We ran r2SCAN+rVV10 on an isolated Au atom adsorbed on the basal plane of single-layer 1T-HfSe2 (remark: may depend on the cell and k-mesh) and found that its distance to the nearest Se atom (at the easiest hop's saddle) is 2.39 Å, its height above the clean surface's outermost atom (at the easiest hop's saddle) is 0.77 Å, its Bader charge (at the easiest hop's saddle) is -0.06 e and its magnitude of its Hirshfeld spin moment (at the easiest hop's saddle) is 0.00 μB.
We ran optB88-vdW//rev-vdW-DF2 on Zr(CH3)2 adsorbed on Al-terminated D023-ZrAl3(110) (remark: the same calculation in rev-vdW-DF2 missed its lab check) and found that its formation energy (against Zr(s), CH4(g) and H2(g)) is 0.24 eV.
We ran HSE on the nitrogen–vacancy complex (N_O–Vac_O) in monoclinic gallium oxide (O sites: CN = 4 to Ga, d_avg = 2.01 Å, and CN = 3 to Ga, d_avg = 1.87 Å, M = 1 μB (q = 0), 0 μB (q = -1), metastable at q = 0) (remark: one charge is never the lowest (negative U)) and found that its transition level above valence band (0/-1) is 2.29 eV and its transition level below conduction band (0/-1) is 1.92 eV.
We ran DD-RSH-CAM on a ruthenium dopant on a magnesium site (Ru_Mg) in ordered Mg0.125Zn0.875Se in F-43m (ordered alloy) and found that its emission width at 300 K (hole capture at charge -1) is 0.24 eV.
When the reaction Al(acac)I2* → Al(acac)I* + I* on Al-terminated Ni2Al3(10-11) (acac: acetylacetonate) is calculated with optB88-vdW//rev-vdW-DF2 (remark: the same calculation in rev-vdW-DF2 missed its lab check; no saddle, as the path falls straight to the products), the energy of the proposed path's top above the adsorbed reactant is 0.04 eV and the energy of the proposed path's top relative to the gas-phase reactant is -2.98 eV.
We ran HSE06 on r2SCAN geometries on an O atom (bonded to 1 In and 2 Ga; 2.77 Å from the defect) at interstitial H (charge -1; as H on metal; nearest metals Ga at 1.5 Å, Ga at 2.2 Å, Ga at 2.6 Å, Ga at 3.2 Å and Ga at 3.3 Å) in amorphous In-Ga oxide (In:Ga = 1:5) (remark: such values missed their lab check; a learned potential made the glass; usually not the lowest form at this charge) and found that its quadrupole coupling C_Q of ¹⁷O is 4.90 MHz.
When an O atom (bonded to C) of intact adsorbed CO on bare β-Si3N4(10-10) (coverage 0.76 per nm²) is calculated with r2SCAN on r2SCAN+rVV10 geometries (remark: a bond of the surface opens; less sure, as electrons probably drifted into a level that the hole pulls down), the Bader charge of O (with the core hole, counting its charge) is -0.67 e and the adsorbate's gain of Bader electrons with the core hole (which overstates the charge transfer) is 0.70.
We ran HSE06 on r2SCAN geometries on an O atom (neighbours Ga at 1.86 Å (which has 4 O), Ga at 1.87 Å (3 O), Zn at 2.00 Å (4 O); 3.33 Å from the defect) at an O vacancy holding one H (charge 0; as H on metal; the missing O was bonded to 1 Ga and 2 Zn; nearest metals Zn at 1.7 Å, Ga at 1.8 Å, Zn at 2.1 Å, Zn at 3.1 Å and Zn at 3.2 Å) in amorphous mixed oxide of indium, gallium and zinc in the atomic proportions 1:1:4 (remark: a learned potential made the glass; it may ionize in a larger cell; this form is never the stable one in HSE06) and found that its net s spin on the atom (in its PAW sphere) is 0.007 electrons and its net p spin on the atom (in its PAW sphere) is 0.059 electrons.
When the band of the symmetric N-H stretch of NH2 bonded to Mo and N (one mode per cell) at the reacting site after the step N2H4 → NHNH2* + H* (N2H4 dissociates at a bond to H) on bare Mo(110) (1.1 nm² cell) is calculated with r2SCAN+rVV10 (remark: the product may have lower forms), the mean length of the stretching bonds is 1.021 Å and the Cartesian force constant between the bond's two atoms (along the bond) is 38.1 eV/Å².
We ran harmonic transition-state theory on optB88-vdW//rev-vdW-DF2 on HCOOH* → HCOO* + H* on Rh(211) precovered with 1.7 hfac nm⁻² (1.78 nm² cell, hfac: hexafluoroacetylacetonate) (remark: the same calculation in rev-vdW-DF2 missed its lab check on clean surfaces' barriers; the layer has a lower arrangement that the search missed; the search may have missed a lower arrangement of the layer) and found that its log10 of the forward rate constant in s⁻¹ (200 °C) is 8.6, its log10 of the forward rate constant in s⁻¹ (300 °C) is 9.4, its log10 of the forward rate constant in s⁻¹ (400 °C) is 10.0 and its log10 of the backward rate constant in s⁻¹ (300 °C, per site at unit coverages) is 2.7.
We ran rev-vdW-DF2 with HSE06 band edges on W on La's site in rhombohedral LaAlO3 in R-3c (with the pure elements as reservoirs) (remark: not checked against measurements) and found that its formation energy with Fermi level in mid gap is 8.18 eV and its most stable charge with Fermi level in mid gap is 1 e.
We ran rev-vdW-DF2 on Ir(C5H7O2)(CO)2 adsorbed on Ir(211) with 5.5 preadsorbed H per nm² (1.82 nm² cell, acac: acetylacetonate) (remark: this method missed its lab check on clean surfaces; an adsorbed state may be short-lived) and found that its adsorption energy (negative if bound) is -2.86 eV and its change in adsorption energy from the clean surface (positive if weaker) is 1.50 eV.
When the band of the symmetric Mo-F stretch of F bonded to Mo (one mode per cell) at the reacting site after the step O-H* + MoF6 → O-MoF5* + HF on hydroxylated m-HfO2(-111) (2.3 terminal OH and 2.3 μ-OH per nm²) (simulation cell of 1.3 nm²) is calculated with rev-vdW-DF2 (remark: other bonds also changed, which the equation doesn't show; the product may have lower forms), the mean length of the stretching bonds is 1.855 Å.
We ran HISS + one-dimensional multiphonon theory with HSE06 coupling on a zinc vacancy defect (Vac_Zn) in zinc telluride in F-43m (total spin moment of 0 μB in the 0 charge state and 1 μB in the -1 charge state) (remark: the spin is unsure; one vibration describes it poorly; from an extrapolated curve; other routes probably dominate; such values missed their lab check badly, and real capture can be far faster) and found that its direct multiphonon capture cross-section at 300 K (hole capture at charge -1) is 2e-16 cm².
When WCl5 on alpha-cristobalite SiO2(101) bearing 4.9 surface F per nm² (adsorbed as the whole molecule, 0.61 per square nanometre) is calculated with HSE06-D3//r2SCAN+rVV10 (remark: not checked against measurements), the adsorption energy (negative if bound) is -0.56 eV.
We ran HSE06 (relaxed in HSE06) on interstitial H in amorphous In-Ga-Mg oxide (In:Ga:Mg = 1:1:1) (mean over sites) (remark: a learned potential made the glass; not checked against measurements) and found that its lowest single-hop barrier (charge +1, the proton moves to another O) is 0.72 eV.
When the reaction Si2H6* → SiH3SiH2* + H* on Si-terminated C54-TiSi2(111) precovered with 15.4 F per nm² (1.36 nm² cell) is calculated with harmonic transition-state theory on optB88-vdW//rev-vdW-DF2 (remark: the same calculation in rev-vdW-DF2 missed its lab check on clean surfaces' barriers; the surface itself rearranges; the layer rearranges into a lower form than its reference; it may split as it lands; the layer has a lower arrangement that the search missed; counts from the reactant's rearranged layer; the top may be too high, as its layer is in a higher form than the reactant's; may include a further rebuilding of the surface), the log10 of the forward rate constant in s⁻¹ (200 °C) is -5.9, the log10 of the forward rate constant in s⁻¹ (300 °C) is -3.0 and the log10 of the forward rate constant in s⁻¹ (400 °C) is -0.9.
When the reaction Al(EtCp)I2* → AlI2* + (EtCp)* on Al/Ir-terminated IrAl(110) is calculated with harmonic transition-state theory on optB88-vdW//rev-vdW-DF2 (remark: the same calculation in rev-vdW-DF2 missed its lab check on barriers; further bonds break past the saddle), the log10 of the backward rate constant in s⁻¹ (300 °C, per site at unit coverages) is 7.3.
We ran B3LYP-D4/C-PCM on the second transition state of water attack on the SiGe model cluster Ge(SiH3)(OH)2-SiH3 in aqueous solution (Ge–Si cleavage pathway) (2 further explicit waters, in pure water, direct path with no adduct; at this point: 2 H transfers) and found that its Ge-Si distance (bond to the leaving group) is 4.027 Å and its magnitude of the imaginary frequency is 651 cm-1.
When S on N's site at the threading screw (c-type) dislocation in aluminum nitride in P63mc ([0001] Burgers vector, [0001] line, energetically preferred core among those found, defect–defect distance along the line 10.0 Å) is calculated with dielectric-dependent r2SCAN hybrid on r2SCAN geometries (remark: the same calculation in r2SCAN missed its lab check in Si), the binding energy to the dislocation (positive if they attract, charge +1) is 3.21 eV.
When the etch step (*Ge)SiHCl2 + H2O(g) → *GeH + SiHCl2(OH)(g) (H2O breaking the last Si-Ge back bond) on H-terminated Ge(111) (one H per surface Ge atom) (in-plane cell area of 1.25 nm²) is calculated with HSE06-D3(BJ)//r2SCAN+rVV10 (remark: r2SCAN+rVV10 missed its lab check on barriers), the activation barrier (from the adsorbed state) is 1.41 eV, the transition-state energy (relative to the separated reactants) is 1.22 eV, the reverse barrier (from the adsorbed products) is 1.84 eV and the overall barrier (largest rise from any state to a later one, desorption included) is 1.41 eV.
We ran DFT-LDA on HfO2:Tb (18.8 cat%) in the monoclinic P21/c phase with compensating V_O on 4.69% of sites (zero external stress, random alloy modelled by one Hf26Tb6O61 SQS) and found that its mean static permittivity (at fixed strain) is 16.9, its lowest principal static permittivity (at fixed strain) is 15.0, its middle principal static permittivity (at fixed strain) is 17.4 and its highest principal static permittivity (at fixed strain) is 18.3.
When an In atom (neighbours O at 2.05, 2.06, 2.11, 2.15 and 2.30 Å; nearest metal In at 3.30 Å; 3.4 Å from the defect) at interstitial H (charge +1; as a hydroxyl; nearest metals Ga at 2.4 Å, In at 2.6 Å, In at 2.8 Å, In at 2.9 Å and Zn at 3.2 Å) in amorphous mixed oxide of indium, gallium and zinc in the atomic proportions 10:1:1 is calculated with HSE06 ΔSCF on r2SCAN geometries (remark: not checked against measurements; a learned potential made the glass; includes a lasting rearrangement of the glass; without the cell's charged background, about 0.2 eV higher per unit of positive charge), the core-level In 3d binding-energy shift (relative to its element's mean in the defect-free film) is -0.12 eV.
We ran r²SCAN on Sb on N's site in Ta4N5 in I4/m (the lowest of the inequivalent sites) (remark: not checked against measurements) and found that its solution energy (against bulk Sb and N2) is 8.07 eV.